{"formula": "GaAlBP3", "sg": "C2221", "xc": "PET-MAD-S 1.6 (machine-learned potential)", "E_f [eV atom⁻¹]": -0.44}
{"formula": "TiMo2Ru3", "sg": "#123", "xc": "MS-PBEl", "average volume per atom [Å³ per atom]": 14.5}
{"formula": "Cs3AuI2", "sg": "#139", "xc": "PBEsol", "mh* (harmonic average over directions) [m_0]": 1.121, "VRH shear modulus G [GPa]": 4.44, "polycrystalline Young's modulus (Hill) [GPa]": 11.57, "elastic stiffness constant C11 [GPa]": 15.61, "elastic stiffness constant C12 [GPa]": 11.56}
{"formula": "ZrOHI", "sg": "#166", "case": "at 4 GPa", "xc": "rVV10", "calculated min. direct gap [eV]": 2.197}
{"formula": "NbRu2Pt", "sg": "#123", "xc": "PET-MAD-S 1.6 (machine-learned potential)", "E_f [eV atom⁻¹]": -0.45}
{"formula": "NiAs-type SnCu", "case": "+2.4% isotropic strain within the (10-10) plane", "xc": "PET-OMAD-S (machine-learned potential)", "lowest zone-center optical phonon frequency (negative if imaginary) [cm^-1]": 108.7}
{"formula": "Ti2Ge", "sg": "#140", "case": "lattice parameters set to Hf2Ge values", "xc": "PBEsol+DMFT", "max. long-lived d moment (PM state) [μB]": 0.148, "largest instantaneous d-electron local moment [μB]": 1.676, "mass enhancement m*/m": 1.252}
{"formula": "HfV2In4", "sg": "#139", "xc": "PET-OMAD-S (machine-learned potential)", "remark": "doubtful: the cell is unstable against strain in DFT", "elastic stiffness constant C44 [GPa]": 49.97, "Poisson's ratio (Voigt–Reuss–Hill average)": 0.318}
{"formula": "HgSc4As4S", "sg": "#160", "xc": "r2SCAN+D3(BJ)", "mh* (harmonic average over directions) [m_0]": 2.042}
{"formula": "elpasolite Cs2NaLuF6", "xc": "r2SCAN", "E_f [eV atom⁻¹]": -3.59}
{"formula": "ScFeO3", "sg": "#38", "case": "lattice parameters set to TiFeO3 values", "xc": "PBEsol", "remark": "without LO-TO splitting", "ω_max(Γ) [cm^-1]": 694}
{"formula": "FrNa4Br5", "sg": "#71", "xc": "PET-MAD-S 1.6 (machine-learned potential)", "lowest zone-center optical phonon frequency (negative if imaginary) [cm^-1]": -53.55}